## amorphous Ga2O3, Ga atom (bonded to 5 O; 2.44 Å from the defect) at interstitial H (charge -1; as H on metal; nearest metals Ga at 1.6 Å, Ga at 2.4 Å, Ga at 2.6 Å, Ga at 2.9 Å and Ga at 2.9 Å)
HSE06 on r2SCAN geometries results
remark: such values missed their lab check; a learned potential made the glass; the structure isn't a minimum in HSE06; usually not the lowest form at this charge
gallium-71 quadrupolar coupling C_Q: 19.6 MHz

## otherwise H-covered Si(110), band of the antisymmetric deformation of SiH3 bonded to Si (2 modes per cell) at the reacting site after the step Si2H6(g) → Si2H5* + H* (at two bonded surface atoms (bare Si and bare Si)), 1.3 nm² cell
r2SCAN+rVV10 results
remark: the product may have lower forms
intensity-weighted band center in the harmonic approximation: 943 cm⁻¹
harmonic frequency ω of the deuterated analog (D for H): 676 cm⁻¹

## gas-phase reaction Zn(iBu)2 → ZnH(iBu) + Me2C=CH2
PBE0-D3(BJ) results
remark: not checked against measurements
ΔH_rxn at 298 K: 98.8 kJ mol⁻¹
ΔS(298 K, 1 bar) for the reaction: 176 J/(mol K)

## the reaction Mo(N(CH3)2)2* → Mo(CH3NCH2)(N(CH3)2)* + H* on Mo(110)
RPBE//rev-vdW-DF2 results
energy barrier for the surface reaction from the adsorbed initial state: 1.03 eV